Task: estimate the rev-vdW-DF2 result for CHOH on Ru(0001) + 1.9 chd/nm² precoverage (1.59 nm² cell, chd: 1,3-cyclohexadiene) (remark: an adsorbed state may be short-lived).
Answer: shortest bond from adsorbate C to surface Ru 2.05 Å, shortest bond from adsorbate O to surface Ru 2.24 Å, C-H bond length within the adsorbate 1.10 Å, C-O bond length within the adsorbate 1.50 Å and O-H bond length within the adsorbate 0.98 Å

Task: estimate the PBE0-D3(BJ)//ωB97X-D3(BJ) result for the gas-phase dissociation Ti(GeH3)(NMe2)3 → Ti(NMe2)3 + GeH3 (remark: not checked against measurements).
Answer: bond dissociation energy at 0 K 2.46 eV

Q: What does LAK on r2SCAN geometries give for an O atom (of a hydroxyl; neighbours In at 2.24 Å (which has 6 O), In at 2.25 Å (5 O), Zn at 2.27 Å (5 O); H at 0.970 Å; 0.97 Å from the defect) at interstitial H (charge +1; as a hydroxyl; nearest metals In at 2.6 Å, In at 2.6 Å, Zn at 2.7 Å, Zn at 2.7 Å and In at 3.0 Å) in amorphous In-Ga-Zn oxide (In:Ga:Zn = 5:1:6) (remark: such values missed their lab check; a learned potential made the glass)?
A: The quadrupole coupling C_Q of ¹⁷O is -6.74 MHz and the field-gradient asymmetry η is 0.65.

Q: What does TASK on r2SCAN geometries give for BP (space group F-43m) doped with Si to 1.3×10²¹ cm⁻³ (3.12% substitution of P) (periodic charge-neutral doping, pristine r2SCAN lattice constants, SOC not included) (remark: not checked against measurements)?
A: The Fermi level below the valence band edge (undoped host with as many holes in jellium) is 0.404 eV.

Q: What does DD-r2SCAN give for the point defect Cu_Al in rhombohedral perovskite LaAlO3 (total spin moment of 1 μB in the +1 charge state and 2 μB in the 0 charge state) (remark: such values missed their lab check)?
A: The effective phonon energy (charge +1, along the +1/0 configuration coordinate) is 38 meV, the relaxation energy (charge 0, from the geometry of charge +1) is 0.91 eV, the Huang Rhys factor (charge 0, from the geometry of charge +1) is 17, the effective phonon energy (charge 0, along the +1/0 configuration coordinate) is 46 meV and the emission width at 0 K (electron capture at charge +1) is 0.56 eV.

Task: estimate the r2SCAN+rVV10 result for an F atom (in F3S, which has no bond to the surface; bonded to S; F-S 1.58 Å) of reacted SF6 (split into F3S (with no bond to the surface), F (on In), F (on As) and F (on Ga)) on bare (110) face of In0.5Ga0.5As (areal coverage of 0.69 per square nanometer) (remark: the alloy is an ordered stand-in; other products may be lower).
Answer: height above the adsorbate-free surface's top heavy atom 3.3 Å

Q: What does RPBE//rev-vdW-DF2 give for HCOOH* → COOH* + H* on Mo(321) already carrying 10.8 × 10¹⁴ F adatoms/cm² (surface cell area 1.11 nm²) (remark: the reactant is unbound in this method, so this means little)?
A: The activation barrier from the adsorbed reactant is 0.91 eV.

Task: estimate the rev-vdW-DF2 result for decomposition of adsorbed CH2C to adsorbed CH2 and adsorbed atomic carbon on the Rh(100) surface (remark: further bonds break past the saddle).
Answer: C-C distance in the transition state (breaking bond) 1.79 Å, magnitude of the transition state's imaginary frequency (rigid slab) 461 cm-1, net Bader charge on the adsorbate in the transition state -0.55 e and zero-point correction to the forward barrier -0.09 eV

Q: What does r²SCAN give for a Zn atom (bonded to 4 O; 3.89 Å from the defect) at interstitial H (charge -1; as H on metal; nearest metals In at 1.8 Å, In at 1.8 Å, In at 3.2 Å, In at 3.5 Å and In at 3.6 Å) in a-InZnO (In:Zn = 2:1) (remark: not checked against measurements; a learned potential made the glass; usually not the lowest form at this charge; includes a lasting rearrangement of the glass; without the cell's charged background, about 0.2 eV higher per unit of positive charge; with the core hole its sign may differ)?
A: The initial-state Zn 1s binding-energy shift (relative to its element's mean in the defect-free film) is 0.51 eV and the initial-state Zn 1s binding-energy shift (relative to the same atom without the defect) is -0.02 eV.

Q: What does PBEsol ΔSCF on r2SCAN geometries give for S on C's site next to a vacancy of C in 4H-SiC in P63mc (4H polytype, charge 0, on the C site with 4 Si at 1.88 to 1.90 Å, atom: S with 4 Si at 2.15 to 2.45 Å, part of the defect) (remark: such values missed their lab check, which had only other elements)?
A: The core-level S 2p binding-energy shift (relative to S on C's site at charge +2) is -1.41 eV.

Q: What does r²SCAN give for interstitial Pd at the Lomer edge dislocation in Si in Fd-3m (Burgers vector 1/2⟨110⟩, line along ⟨110⟩, glide plane (001), core structure: 5/7 ring, one defect per 15.4 Å of line) (remark: this method missed its lab check; the crystal between the cell's cores is strongly sheared)?
A: The binding energy to the dislocation (positive if they attract, charge 0) is 0.95 eV.

Task: estimate the HSE result for W on Ge's site in Ge4Se3S in P-1 (an ordered alloy, on the 2i site with 1 S + 2 Se neighbours at a mean 2.53 Å) (remark: spin-orbit coupling matters here, and is left out; less sure for a partly filled d or f shell; a charge may not be stable).
Answer: transition level above valence band (-1/-2) 1.28 eV and transition level below conduction band (-1/-2) 0.18 eV

Q: What does PW6B95-D3(BJ)//ωB97X-D3(BJ) give for the gas-phase abstraction Si(CH3)3(N(CH3)2) + O → Si(CH3)3(N(CH2)(CH3)) + OH (remark: the same calculation in ωB97M-V missed its lab check on activation energies)?
A: The activation enthalpy at 298 K (from separated reactants, triplet path) is -21.2 kJ/mol.

Q: What does LAK on r2SCAN geometries give for an O atom (bonded to 2 Ga and 1 Zn; 2.87 Å from the defect) at an O vacancy (charge 0; the missing O was bonded to 1 Ga and 2 Zn; nearest metals Zn at 1.5 Å, Ga at 1.7 Å, Zn at 1.9 Å, Ga at 3.2 Å and In at 3.6 Å) in amorphous In-Ga-Zn oxide (In:Ga:Zn = 1:4:1) (remark: such values missed their lab check; a learned potential made the glass; includes a lasting rearrangement of the glass)?
A: The quadrupole coupling C_Q of ¹⁷O is 4.35 MHz.

Q: What does r2SCAN+rVV10 give for the reaction O-H* + SiI4 → O-SiI3* + HI (first ligand exchange) on amorphous SiO2 surface with 4.1 OH groups per square nanometer (1.45 nm² supercell) (remark: one patch of a glass that a learned potential made)?
A: The zero-point correction to the activation barrier (from the adsorbed state) is -0.03 eV, the zero-point correction to the transition-state energy (relative to the separated reactants) is -0.02 eV, the zero-point correction to the adsorption energy before reaction is 0.01 eV and the zero-point correction to the reaction energy (from the separated reactants to the separated products) is -0.15 eV.

Task: estimate the r2SCAN+rVV10 result for the polar orthorhombic Pca21 phase of ZrO2 in which aluminum replaces 6.25% of the cations, filling consecutive cation planes normal to c one at a time, and 1.56% of the oxygen atoms are removed for charge balance (σ = 0, Zr30Al2O63 cell, lowest unconstrained +P → −P path found for 32 f.u.).
Answer: volume per cation site (at the transition state) 33.78 Å³ and computed band gap (at the transition state) 4.4 eV

Q: What does HSE give for an O vacancy with added S near the interface of amorphous HfO2 on amorphous In2O3 (1.0 Å into the amorphous HfO2 from interface 1) (remark: one site in one model; its depth differs with its charge)?
A: The net spin moment (charge state +6) is 0.00 μB, the length of the S atom's shortest bond, to O (charge state +6) is 1.479 Å and the intrinsic atomic orbital (IAO) charge of the S atom (charge state +6) is 1.80 e.

Task: estimate the RPBE//rev-vdW-DF2 result for the dissociation of adsorbed SiHCl3 into adsorbed SiCl3 and adsorbed H on the Si-terminated (011) surface of IrSi (b < a < c setting) precovered with 7.6 Si per nm² (surface cell area 1.57 nm²).
Answer: energy of the transition state relative to the gas-phase reactant 0.67 eV and energy of the transition state less that on the clean surface, both relative to the gas 0.27 eV

Task: estimate the harmonic transition-state theory on RPBE//rev-vdW-DF2 result for SiBrCl3* → SiBrCl2* + Cl* on the Si/Ti-terminated C54-TiSi2(131) surface (lattice parameters a < b < c) (remark: the reactant is unbound in this method, so this means little).
Answer: log10 of the forward rate constant in s⁻¹ (200 °C) 12.6, log10 of the forward rate constant in s⁻¹ (300 °C) 12.6 and log10 of the forward rate constant in s⁻¹ (400 °C) 12.6

Task: estimate the r²SCAN result for a Zn atom (bonded to 4 O; 3.76 Å from the defect) at an O vacancy holding one H (charge +1; as H on metal; the missing O was bonded to 4 Zn; nearest metals Zn at 1.8 Å, Zn at 1.9 Å, Zn at 2.6 Å, Zn at 2.7 Å and Zn at 3.1 Å) in a-GaZnO (Ga:Zn = 1:5) (remark: not checked against measurements; a learned potential made the glass; without the cell's charged background, about 0.2 eV higher per unit of positive charge; with the core hole its sign may differ).
Answer: initial-state Zn 1s binding-energy shift (relative to its element's mean in the defect-free film) 0.23 eV and initial-state Zn 1s binding-energy shift (relative to the same atom without the defect) 0.06 eV

Task: estimate the RPBE on r2SCAN geometries result for the recoil ejection of O from the surface of bare (110) surface of rutile TiO2 (PKA: O with 3 O–Ti bonds to the surface, depth from topmost atom: 1.11 Å, direction: outward normal, cell: 1.15 nm², temperature: 0 K) (remark: not checked against measurements).
Answer: frozen-atom removal energy (to take neutral O far away with every atom frozen) 8.20 eV

Task: estimate the HSE result for the point defect Os_Al in AlN (charge +2, spin 1/2, about Cs symmetry, nucleus: N with 3 Al at 1.95 to 1.96 Å and 1 Os at 2.01 Å, 2.01 Å from the atom with the most spin).
Answer: principal ¹⁴N hyperfine value (smallest in size) -3.31 MHz, principal ¹⁴N hyperfine value (middle in size) -4.55 MHz, principal ¹⁴N hyperfine value (largest in size) 7.02 MHz and core-polarization part of the isotropic ¹⁴N hyperfine coupling -2.48 MHz

Task: estimate the HSE result for near-interface Ga_As in the pseudomorphic In0.5Ga0.5As/InP(001) heterostructure (9.6 angstroms inside the In0.5Ga0.5As from interface 2, at a site with 2 Ga and 2 In bonds) (remark: one site in one model; this method missed its lab check).
Answer: transition level above valence band of In0.5Ga0.5As (0/-1) 0.46 eV, transition level below conduction band of In0.5Ga0.5As (0/-1) 0.05 eV, transition level above valence band of InP (0/-1) 0.93 eV and transition level below conduction band of InP (0/-1) 0.40 eV

Q: What does HSE give for N_O near the a-Al2O3/a-InGa3Zn2O8 interface (layer: amorphous InGa3Zn2O8, distance from interface 1: 2.5 Å, bonded atoms: 2 Ga + 2 Zn) (remark: one site in one model; this method missed its lab check)?
A: The isotropic N-14 hyperfine coupling of the atom with the most spin (charge state 0) is 31.1 MHz.

Task: estimate the HISS result for interstitial H near the interface of pseudomorphic In0.5Ga0.5P on GaAs(001) (7.1 Å into the GaAs from interface 1, bonded to 1 As + 1 Ga at charge +1, bonded to 1 Ga at charge -1) (remark: one site in one model; shallow levels aren't counted).
Answer: stable charge with the Fermi level at the VBM of GaAs 1 e and stable charge with the Fermi level at the CBM of GaAs -1 e

Task: estimate the rev-vdW-DF2 result for an ordered monolayer of the phosphonic acid C10H6F17O3P (R-PO(OH)2 → RPO3* + H2, R = 1H,1H,2H,2H-perfluorodecyl) on clean (110) facet of NiAl (remark: not checked against measurements; a small difference, which magnifies errors).
Answer: reaction energy per added molecule (on going from 2.47 to 2.89 per nm², negative if favourable) -3.1 eV and reaction energy per added molecule (on going from 2.89 to 3.46 per nm², negative if favourable) -2.8 eV

Q: What does r²SCAN give for C_B-N_B in h-BN in P63/mmc (at the measured lattice, charge 0, C1 symmetry, atom: the defect's C, with 3 N as neighbours)?
A: The on-site force constant (stiffest axis, with all other atoms held) is 74.1 eV/Å², the on-site force constant (middle axis, with all other atoms held) is 49.9 eV/Å² and the on-site force constant (softest axis, with all other atoms held) is 20.2 eV/Å².

Task: estimate the harmonic transition-state theory on RPBE//rev-vdW-DF2 result for the reaction NH2* + O* → NH* + OH* on Si-terminated ZrSi2(021) (axes c < a < b).
Answer: log10 of the forward rate constant in s⁻¹ (200 °C, per site at unit coverages) 4.1, log10 of the forward rate constant in s⁻¹ (300 °C, per site at unit coverages) 5.6, log10 of the forward rate constant in s⁻¹ (400 °C, per site at unit coverages) 6.7 and log10 of the backward rate constant in s⁻¹ (300 °C, per site at unit coverages) 10.0

Task: estimate the rev-vdW-DF2 result for an ordered monolayer of the carboxylic acid C12H25NO2 (R-COOH → RCOO* + ½ H2, R = 11-aminoundecyl) on bare Ta(110) (5.21 molecules per nm², 2 per cell) (remark: this kind of calculation missed its lab check; a carboxylate has bent over, and binds through its carbon too).
Answer: monolayer thickness (from the uncoated surface's top atom to the molecules', not counting H) 17.0 Å

Task: estimate the ωB97M-V//r2SCAN+rVV10 result for the reaction CH3* → CH2* + H* (decomposition of an adsorbed fragment; the group's H moves to a surface P atom that is three or more bonds from its site, and its C atom bonds to a surface In atom that is two bonds from its site) at two bonded surface atoms (In-CH3 and P-H) on otherwise clean InP(110) surface (1.47 nm² surface cell) (remark: not checked against measurements).
Answer: reaction energy 2.12 eV and reaction energy (to the product, at the best site found) 1.23 eV

Q: What does rev-vdW-DF2 give for IrF(ads) on B-precovered Ir(111) with an B areal density of 23.3 × 10^14 cm⁻² (surface cell area 1.03 nm²) (remark: the surface itself rearranges; the search may have missed a lower arrangement of the layer)?
A: The net Bader charge on the adsorbate is -0.76 e, the work function change on adsorption is 0.48 eV and the highest harmonic wavenumber of the adsorbate is 576 cm-1.

Task: estimate the GGA-PBEsol result for the band of the symmetric C-H stretch of CH3 bonded to Al (2 modes per cell) at the reacting site before the step O-H* + O-AlMe2* → (O)2AlMe* + CH4 (earlier: AlMe3 monomer binds at O-H and loses Me as CH4) on amorphous InGaZnO4 surface with 6.9 OH groups per nm² (cell area 1.2 nm²) (remark: such values missed their lab check in r2SCAN+rVV10; one small patch, and a learned potential made the glass).
Answer: harmonic wavenumber (intensity-weighted mean) 2914 cm-1